First-principles data

Task: estimate the PBE result for rhombohedral NaNbSe₃ in R3c.
Answer: atomic volume 25 Å3/atom

Q: What does PBE give for monoclinic W₂NbCN₂ in Pm?
A: The density of electronic states g(E) within roughly 0.2 eV on either side of the Fermi level is 0.356 states/eV per atom.

Task: estimate the r²SCAN result for orthorhombic NbMo₃ in Cmmm.
Answer: theoretical density 9.765 g cm⁻³, mean distance to the closest neighbouring atom 2.722 angstrom, a-axis length 3.180 angstrom, b 4.518 angstrom, lattice constant c 9.014 angstrom and mean bond length between the Nb site and its 8 nearest neighbours 2.785 angstrom

Task: estimate the PBEsol result for monoclinic Nb₂Mo₂CN₃ in P2/m (uniaxial strain ε = -1% along [010]).
Answer: atomic volume 10 Å3/atom

Task: estimate the PBEsol result for CsCl-type LiAu (applied [001]–[110] shear of +3%) (remark: doubtful).
Answer: mean carrier speed at the Fermi energy 8.827 10⁵ m/s

Task: estimate the SCAN result for orthorhombic HfZr₂NbSe₈ in Pmm2 (remark: doubtful).
Answer: density of electronic states g(E) within roughly 0.4 eV on either side of the Fermi level 0.334 states/eV per atom

Q: What does PBEsol give for monoclinic ordered Ge₁.₅Si₁.₅N₄ in C2 ((010) biaxial strain, ε = +2%) (remark: doubtful)?
A: The hole eff. mass (directional harmonic avg.) is 1.384 m₀.

Q: What does r²SCAN+D3(BJ) give for trigonal VGe₂Sb in P3m1?
A: The ΔHf is 0.3 eV per atom.

Task: estimate the TPSS result for Li2TaSbO6 in R3.
Answer: hole eff. mass (directional harmonic avg.) 2.173 m₀

Q: What does HSEsol give for MgLa2TiO6 in R-3?
A: The calculated band gap Eg is 4.9 eV.

Task: estimate the LDA result for orthorhombic Fe₂Co₃PtNi₂ in Pmmm.
Answer: calculated band gap Eg 0.0 eV

Task: estimate the LDA result for orthorhombic Sc₂GaAl₂Sb₅ in Imm2.
Answer: ΔHf -0.3 eV per atom

Task: estimate the PBEsol result for hexagonal SrCuSb in P6₃/mmc.
Answer: calculated band gap Eg 0.0 eV

Q: What does PBE give for calcite-type GaBO₃ ((0001) biaxial strain, ε = +1.5%)?
A: The me* is 0.51 m₀.

Q: What does r²SCAN+rVV10 give for monoclinic SbGaAl₆N₈ in Pm?
A: The calculated band gap Eg is 0.0 eV.

Task: estimate the MACE-MPA-0 (machine-learned potential) result for GeSn2N4 in Pm.
Answer: ΔHf 0.2 eV per atom